DFT results

LaFe2Ga9 (P6/mmm) | r2SCAN with spin–orbit coupling | La orbital moment for magnetization along the c axis -0.016 μ_B | Fe orbital moment for magnetization along the c axis 0.026 μ_B | m_orb(La) for M ∥ a -0.013 μ_B
LaMn2O12Sr3Ti2 (R-3m) | r2SCAN with spin–orbit coupling | orbital moment of Mn with magnetisation in the [0.50 1 −0.13] direction -0.018 μ_B | m_orb(Mn) for M ∥ a -0.009 μ_B
ZrVSi (P4/nmm) | r2SCAN with spin–orbit coupling | V orbital moment for magnetization along the c axis -0.010 μ_B | m_orb(V) for M ∥ a -0.010 μ_B
AlFe2GaMn2W2 (P-4m2) | r2SCAN with spin–orbit coupling | Mn orbital moment for magnetization along the c axis 0.050 μ_B | m_orb(Mn) for M ∥ a 0.022 μ_B
CoPd6V (P4/mmm) | r2SCAN with spin–orbit coupling | V orbital moment for magnetization along the c axis 0.022 μ_B | m_orb(V) for M ∥ a 0.021 μ_B
FeIr3Zr2 (R-3m) | r2SCAN with spin–orbit coupling | orbital moment of Ir with magnetisation in the [0.50 1 −0.12] direction 0.023 μ_B | m_orb(Ir) for M ∥ a 0.022 μ_B
Pt6VZr (P4/mmm) | r2SCAN with spin–orbit coupling | V orbital moment for magnetization along the c axis 0.040 μ_B
CoSn (P63/mmc) | r2SCAN with spin–orbit coupling | Sn orbital moment for magnetization along [210] 0.000 μ_B | orbital moment μL of Sn for b-axis magnetisation -0.003 μ_B
CoCrIr2 (Cmcm) | r2SCAN with spin–orbit coupling | Ir orbital moment for magnetization along the c axis 0.112 μ_B | orbital moment μL of Ir for b-axis magnetisation 0.115 μ_B
FeY (R-3m) | r2SCAN with spin–orbit coupling | Y orbital moment for magnetization along the c axis -0.009 μ_B | Fe orbital moment for magnetization along the c axis 0.040 μ_B | m_orb(Y) for M ∥ a -0.007 μ_B | m_orb(Fe) for M ∥ a 0.041 μ_B
IrO6Ra3 (C2/m) | r2SCAN with spin–orbit coupling | orbital moment μL of Ir for b-axis magnetisation -0.024 μ_B | Ir orbital moment for magnetization along [101] -0.022 μ_B
AlMnNi2 (I4/mmm) | r2SCAN with spin–orbit coupling | Mn orbital moment for magnetization along the c axis 0.017 μ_B | m_orb(Mn) for M ∥ a 0.015 μ_B
ZrCoPt2 (P4/mmm) | r2SCAN with spin–orbit coupling | Zr orbital moment for magnetization along the c axis -0.005 μ_B | m_orb(Co) for M ∥ a 0.051 μ_B
Fe2Ni2Pd2Pt (C2/m) | r2SCAN with spin–orbit coupling | orbital moment of Pd with magnetisation in the [1 0 −0.80] direction 0.025 μ_B | orbital moment of Pt with magnetisation in the [1 0 −0.80] direction 0.100 μ_B
CrFeV6 (Cmmm) | r2SCAN with spin–orbit coupling | Cr orbital moment for magnetization along the c axis -0.006 μ_B | Fe orbital moment for magnetization along the c axis 0.033 μ_B | m_orb(Fe) for M ∥ a 0.034 μ_B
Sc3Mg2Co (Cmmm) | r2SCAN with spin–orbit coupling | m_orb(Co) for M ∥ a 0.038 μ_B
CrMgRh6 (P4/mmm) | r2SCAN with spin–orbit coupling | Cr orbital moment for magnetization along the c axis 0.020 μ_B | m_orb(Cr) for M ∥ a 0.015 μ_B
CrGaO6Sb (P42nm) | r2SCAN with spin–orbit coupling | m_orb(Cr) for M ∥ a -0.029 μ_B
Co6MoNb (Pmm2) | r2SCAN with spin–orbit coupling | m_orb(Mo) for M ∥ a 0.002 μ_B | orbital moment μL of Mo for b-axis magnetisation 0.001 μ_B
MnFeSi4 (P4/mmm) | r2SCAN with spin–orbit coupling | m_orb(Mn) for M ∥ a 0.031 μ_B
SrMnCoP2 (I-4m2) | r2SCAN with spin–orbit coupling | Sr orbital moment for magnetization along the c axis -0.003 μ_B | Mn orbital moment for magnetization along the c axis 0.007 μ_B | m_orb(Sr) for M ∥ a -0.002 μ_B | m_orb(Mn) for M ∥ a 0.016 μ_B
CoSnY (C2/m) | r2SCAN with spin–orbit coupling | orbital moment of Co with magnetisation in the [−0.23 0 1] direction 0.056 μ_B | orbital moment of Co with magnetisation in the [0.71 0 1] direction 0.042 μ_B
FeIr2Sr2 (Immm) | r2SCAN with spin–orbit coupling | Ir orbital moment for magnetization along the c axis 0.031 μ_B | orbital moment of Fe with magnetisation in the [1 0.22 0] direction 0.076 μ_B | orbital moment of Ir with magnetisation in the [1 0.22 0] direction 0.074 μ_B
Ca3YCo8P8 (P4/mmm) | r2SCAN with spin–orbit coupling | Y orbital moment for magnetization along the c axis 0.004 μ_B | m_orb(Y) for M ∥ a 0.008 μ_B